Computed values

compound, symmetry, case, theory, result
FeAl2B2, P4/mbm, "neutral B interstitial, 40-atom cell", PBEsol+DMFT, largest lasting magnetic moment of any d shell in the paramagnetic regime 0.334 Bohr magnetons; maximum instantaneous local moment of a d shell 1.656 Bohr magnetons
NiCu₃Al, "R3m, #160", "(112̄0)-oriented surface, 5.2 Å thick layer", PBEsol+DMFT, largest lasting magnetic moment of any d shell in the paramagnetic regime 0.515 Bohr magnetons; maximum instantaneous local moment of a d shell 1.011 Bohr magnetons; quasiparticle mass enhancement 1/Z 1.883
MnRhP, Pnma, -, PBEsol+DMFT, largest lasting magnetic moment of any d shell in the paramagnetic regime 3.000 Bohr magnetons; maximum instantaneous local moment of a d shell 3.286 Bohr magnetons
Mn₂FeSi, "I4/mmm, #139", -, PBEsol+DMFT, largest lasting magnetic moment of any d shell in the paramagnetic regime 2.391 Bohr magnetons; maximum instantaneous local moment of a d shell 2.823 Bohr magnetons